YZrPt4 [Amm2] by a learned potential → height above the crystal of the lowest other structure that a search finds, as a learned potential, and not DFT, relaxes both -49 meV per atom
Cs2KBi [F-43m] by HSE06 → calculated least direct gap 1.03 eV